{"formula": "Ag2PdBr6", "sg": "P-31c", "xc": "DFT (r2SCAN)", "heat of formation [eV per atom]": -0.4}
{"formula": "LuHfTaB₆", "sg": "P6/mmm, no. 191", "xc": "DFT (r2SCAN)", "heat of formation [eV per atom]": -0.9}
{"formula": "Ba₂Mo₅O₆N₃", "sg": "P4̄m2, no. 115", "xc": "DFT (r2SCAN)", "heat of formation [eV per atom]": -1.8}
{"formula": "CuMnGa4S8", "sg": "P1", "xc": "DFT (PBEsol)", "heat of formation [eV per atom]": -0.6}
{"formula": "PbS", "sg": "P2₁/m, no. 11", "xc": "DFT (PBE)", "heat of formation [eV per atom]": -0.4, "observed": "PbS (Fm-3m): formation enthalpy = -100.4 kJ/mol, or -0.5203 eV/atom (298 K)"}
{"formula": "Cs3TlF4", "sg": "I4/mmm", "xc": "DFT (r2SCAN)", "heat of formation [eV per atom]": -2.5}
{"formula": "SrCd₂P₂", "sg": "P3̄m1, no. 164", "xc": "HSEsol", "heat of formation [eV per atom]": -0.7}
{"formula": "CoSbAs", "sg": "Cc", "xc": "DFT (r2SCAN)", "heat of formation [eV per atom]": -0.2}
{"formula": "SeS₂", "sg": "C2, no. 5", "xc": "DFT (r2SCAN)", "heat of formation [eV per atom]": 0.1}
{"formula": "Ce2AuN2Br", "sg": "P21/m", "xc": "DFT (r2SCAN)", "heat of formation [eV per atom]": -1.5}
{"formula": "Rb₂CdO₂", "sg": "Pbcn, no. 60", "xc": "DFT (PBE)", "heat of formation [eV per atom]": -1.1}
{"formula": "Co₄InAs₃", "sg": "Imm2, no. 44", "xc": "DFT (r2SCAN)", "heat of formation [eV per atom]": -0.1}
{"formula": "GeO₂", "sg": "I4̄, no. 82", "xc": "DFT (PBE)", "heat of formation [eV per atom]": -1.5, "observed": "GeO2 (phase not stated): formation enthalpy = -536.8 kJ/mol (298 K)"}
{"formula": "Li₂LuAg", "sg": "Fm3̄m, no. 225", "xc": "DFT (r2SCAN)", "heat of formation [eV per atom]": 0.1}
{"formula": "AuI", "sg": "Pmma, no. 51", "case": "spin polarization neglected", "xc": "r2SCAN+rVV10", "heat of formation [eV per atom]": 0.1, "observed": "AuI (P42/ncm): formation enthalpy = 0.2 kcal/mol (298 K)"}
{"formula": "Sc₃Ni₂CuGa₃", "sg": "P6̄2m, no. 189", "xc": "DFT (r2SCAN)", "heat of formation [eV per atom]": -0.6}